Formula; Space group; System; Functional; Remark; Result
GaN(10-10), clean except for one Si in the nearest like top site not bonded to the site; -; reaction CH3* + H* → CH4(g) (recombinative desorption) at two bonded surface atoms (Ga-CH3 and N-H), slab model with a 1.32 nm² lateral cell; rev-vdW-DF2//r2SCAN+rVV10; r2SCAN+rVV10 missed its lab check on barriers; "reaction barrier 2.33 eV; ΔE‡_rev (adsorbed products) 1.02 eV"
a-ZrO2/a-Al2O3 stack; -; "Zr atom (bonded to 5 O at 2.00 to 2.13 Å; 2.4 Å from the defect's centre; 0.4 Å into the amorphous ZrO2 from the interface) at an O vacancy (charge 0; 2.0 Å into the amorphous Al2O3 from the interface) in a stack"; PBEsol ΔSCF on HSE06 geometries; "atoms' shifts narrowly missed their lab check; one small model of the interface"; "Zr 3d binding energy shift with respect to the same atom without the defect -0.37 eV; initial-state contribution to the Zr 3d core-level shift relative to the same atom without the defect -0.14 eV; Zr 3d ΔBE, final-state part (with defect minus without, same atom) -0.23 eV"
reaction Ir(EtCp)* → Ir* + (EtCp)* on Ir(211); -; -; harmonic transition-state theory on r2SCAN+rVV10//rev-vdW-DF2; "the same calculation in rev-vdW-DF2 missed its lab check on barriers; an adsorbate's ring lies on the surface, and has nearly left its metal; the saddle has no imaginary mode on a rigid slab; the barrier may be too low, as DFT didn't follow the whole path; a much lower path may exist"; "log10(k_f/s⁻¹) at 200 °C -1.3; log10(k_f/s⁻¹) at 300 °C 1.3; log10(k_f/s⁻¹) at 400 °C 3.1"
α-cristobalite SiO2(101) at a hydroxyl coverage of 4.9 nm⁻² (one OH per silanol Si); -; reaction O-H* + InEt3 → O-InEt2* + C2H6 (first ligand exchange), simulation box cross-sectional area: 1.63 nm2; RPBE//r2SCAN+rVV10; r2SCAN+rVV10 missed its lab check on barriers; "ΔE‡ relative to the adsorbed reactants 0.43 eV; energy of the transition state with respect to the infinitely separated reactants 0.78 eV; ΔE‡_rev (adsorbed products → TS) 1.70 eV; maximum rise in energy from any state to a later one on the full reaction and desorption profile 0.78 eV"
monoclinic hafnium(IV) oxide; P21/c, #14; F_i–Ba_Hf center, 0 charge state, S = 1/2, symmetry close to C1; r2SCAN on HSE06 geometries; a lower, rearranged state exists; "integrated spin density summed over all Ba sites 0.04 electrons; integrated spin density summed over all F sites 0.00 electrons; integrated spin density summed over all Hf sites -0.03 electrons; integrated spin density summed over all O sites 0.99 electrons"
Rh(CH2CHCH2)3 adsorbed on Rh(211) precovered with 2.2 CH2CHCH2 per nm²; -; 1.78 nm² cell; RPBE//rev-vdW-DF2; the same calculation in rev-vdW-DF2 missed its lab check on clean surfaces; binding energy to the surface (negative if bound) 1.78 eV
short-circuited W(110)/HfO2(001)/W(110) capacitor with a polar Pca2_1 film; -; film thickness 10 cation planes, BCC W electrodes strained to the film, sharp interfaces, single domain, cubic fluorite reference for P; r2SCAN+rVV10; not checked against measurements; "minimum principal strain of the electrode matched to the film (tensile positive) -0.1 %; first principal strain ε_1 of the electrode lattice-matched to the film (tension positive) 1.7 %"
amorphous In-Ga oxide (In:Ga = 2:1); -; "Ga atom (bonded to 4 O; to 5 O without the defect; 3.64 Å from the defect) at an O vacancy (charge +2; the missing O was bonded to 4 In; nearest metals In at 2.1 Å, In at 2.2 Å, In at 2.4 Å, In at 2.7 Å and In at 3.2 Å)"; r²SCAN; "such values missed their lab check; a learned potential made the glass"; "C_Q(⁷¹Ga) 25.8 MHz; EFG tensor asymmetry 0.76"